Calculated properties

Compound; Theory; Remark; Upper-bound log10 k(p→∞) at 200 °C, with k in s⁻¹; Upper-bound log10 k(p→∞) at 300 °C, with k in s⁻¹; Upper-bound log10 k(p→∞) at 400 °C, with k in s⁻¹
gas-phase reaction Mo(CO)5(N2) → Mo(CO)5 + N2; a collision-limit estimate on CCSD(T)//PBE0-D3(BJ); not checked against measurements; 8.6; 10.1; 11.2
gas-phase reaction [AlH2I]2 → 2 AlH2I; a collision-limit estimate on ωB97M-V//PBE0-D3(BJ); not checked against measurements; 5.3; 7.6; 9.2
the gas-phase reaction [Sr(NMe2)2]2 → 2 Sr(NMe2)2; a collision-limit estimate on r²SCAN-D4//PBE0-D3(BJ); not checked against measurements; -8.7; -3.9; -0.5
gas-phase reaction [Ca(OiPr)2]2 → 2 Ca(OiPr)2; a collision-limit estimate on ωB97M-V//PBE0-D3(BJ); not checked against measurements; -5.5; -0.6; 2.8